First-principles data

amorphous Nb50Hf25La25 oxide by r2SCAN+rVV10 (remark: a learned potential made the glass) => average Z*(Hf) 5.15 e, average Z*(La) 4.46 e, average Z*(Nb) 5.77 e, average Z*(O) -2.48 e
amorphous Ta58Zr42 oxide by r2SCAN+rVV10 (remark: a learned potential made the glass) => average Z*(O) -2.54 e, average Z*(Ta) 6.07 e, average Z*(Zr) 5.42 e
Zn0.69In0.24W0.07O1.26 glass by r2SCAN+rVV10 (remark: a learned potential made the glass) => average Z*(In) 3.21 e, average Z*(O) -2.11 e, average Z*(W) 5.71 e, average Z*(Zn) 2.14 e
amorphous Al60La40 oxynitride with 44% N by r2SCAN+rVV10 (remark: a learned potential made the glass) => average Z*(Al) 2.50 e, average Z*(La) 3.99 e, average Z*(N) -2.70 e, average Z*(O) -2.39 e
silicon boron oxynitride glass (Si0.51B0.49O1.149N0.404) by r2SCAN+rVV10 (remark: a learned potential made the glass) => average Z*(B) 2.06 e, average Z*(N) -1.90 e, average Z*(O) -1.65 e, average Z*(Si) 3.25 e
S0.46As0.29Ge0.15Te0.1 glass by r2SCAN+rVV10 (remark: a learned potential made the glass) => average Z*(As) 1.07 e, average Z*(Ge) 2.69 e, average Z*(S) -1.46 e, average Z*(Te) -0.46 e
B0.49Si0.4P0.11O1.81 glass by r2SCAN+rVV10 (remark: a learned potential made the glass) => average Z*(B) 2.31 e, average Z*(O) -1.56 e, average Z*(P) 3.41 e, average Z*(Si) 3.26 e
amorphous In2O3 by r2SCAN+rVV10 (remark: a learned potential made the glass) => average Z*(In) 3.25 e, average Z*(O) -2.17 e
Al0.39Si0.35Ba0.26O1.55 glass by r2SCAN+rVV10 (remark: a learned potential made the glass) => average Z*(Al) 2.58 e, average Z*(Ba) 2.62 e, average Z*(O) -1.78 e, average Z*(Si) 3.06 e
amorphous Ge26S58Te16 by r2SCAN+rVV10 (remark: a learned potential made the glass) => average Z*(Ge) 2.57 e, average Z*(S) -1.29 e, average Z*(Te) 0.48 e
zirconium hafnium yttrium oxynitride glass (Zr0.45Hf0.34Y0.21O1.676N0.146) by r2SCAN+rVV10 (remark: a learned potential made the glass) => average Z*(Hf) 4.90 e, average Z*(N) -3.14 e, average Z*(O) -2.57 e, average Z*(Y) 3.98 e, average Z*(Zr) 5.01 e
SiCNH glass (atomic ratio Si:C:N:H = 35:11:33:21, mass density 2.278 g cm⁻³) by r2SCAN+rVV10 (remark: a learned potential made the glass) => average Z*(C) -1.65 e, average Z*(H) -0.10 e, average Z*(N) -2.38 e, average Z*(Si) 2.81 e
amorphous In28Zn28Ga26Al18 oxide by r2SCAN+rVV10 (remark: a learned potential made the glass) => average Z*(Al) 2.78 e, average Z*(Ga) 2.88 e, average Z*(In) 3.19 e, average Z*(O) -2.01 e, average Z*(Zn) 2.12 e
Zr0.78La0.22Ox glass by r2SCAN+rVV10 (remark: a learned potential made the glass) => average Z*(La) 4.33 e, average Z*(O) -2.60 e, average Z*(Zr) 5.09 e
amorphous Zr85La15 oxynitride with 20% N by r2SCAN+rVV10 (remark: a learned potential made the glass) => average Z*(La) 4.34 e, average Z*(N) -3.33 e, average Z*(O) -2.70 e, average Z*(Zr) 5.04 e
amorphous Ta85La15 oxide by r2SCAN+rVV10 (remark: a learned potential made the glass) => average Z*(La) 4.52 e, average Z*(O) -2.44 e, average Z*(Ta) 5.94 e